BiAs$_{3}$S$_{6}$ (space group No. 26)
functional: vdW-DF-cx
remark: doubtful: it includes the strain energy of another functional's geometry
ΔE$_{mix}$ vs. Pnma As$_{2}$S$_{3}$ and Pnma Bi$_{2}$S$_{3}$: 23.60 meV atom⁻¹

BiAsS$_{3}$ (space group No. 31)
functional: rVV10
remark: doubtful: the cell and its end members may not have kept one structure
ΔE$_{mix}$ vs. Pnma As$_{2}$S$_{3}$ and Pnma Bi$_{2}$S$_{3}$: 40.38 meV atom⁻¹

Bi$_{7}$AsS$_{12}$ (space group No. 6)
functional: vdW-DF-cx
remark: doubtful: it includes the strain energy of another functional's geometry
ΔE$_{mix}$ vs. Pnma As$_{2}$S$_{3}$ and Pnma Bi$_{2}$S$_{3}$: 11.09 meV atom⁻¹